DFT results

SCAN gives Sr₂SiGeH₁₂ in R3̄m a formation energy of -0.19 eV atom⁻¹.
hybrid DFT (HSE06) predicts that Ta₃TiV₆Cu₂ intermetallic in R3m has a formation energy of 0.02 eV atom⁻¹.
PET-OMAD-S+D3(BJ) (machine-learned potential) gives Si₃Ge₂C₃ in C2 a formation energy of 0.24 eV atom⁻¹.
r2SCAN+rVV10 gives the nickel antimonide NiSb₂ in Pa3̄ a formation energy of -0.17 eV atom⁻¹. As measured, NiSb2 (ε, Pnnm) has a formation enthalpy of -74.1 kJ/mol.
SevenNet-l3i5 (machine-learned potential) predicts that HfGeO₄ in P2₁/c has a formation energy of -2.51 eV atom⁻¹.
BEEF-vdW gives Pd3MnS4 in P42/m (remark: doubtful: it includes the strain energy of another functional's geometry) a formation energy of -0.41 eV atom⁻¹.
DFT (PBEsol) predicts that Hg₄ZnSe₄Te in Imm2 has a formation energy of -0.25 eV atom⁻¹.
MACE-MPA-0 (machine-learned potential) predicts that Sr₂CuS₂O in Immm has a formation energy of -1.63 eV atom⁻¹.
BLYP predicts that Li₂CO₃ in P6₃/mmc (remark: doubtful: it includes the strain energy of another functional's geometry) has a formation energy of -1.85 eV atom⁻¹. Experimentally, Li2CO3 (C2/c) has a formation enthalpy of -2.1003 eV/atom (298 K).
MACE-MPA-0 (machine-learned potential) gives La₃RuSn intermetallic in P2₁/m a formation energy of -0.51 eV atom⁻¹.
BEEF-vdW predicts that the vanadium tin selenide VSn₂Se₆ in C2/m (remark: doubtful: it includes the strain energy of another functional's geometry) has a formation energy of -0.36 eV atom⁻¹.
DFT (PBEsol) gives VCo3Ni4 in I4/mmm a formation energy of -0.09 eV atom⁻¹.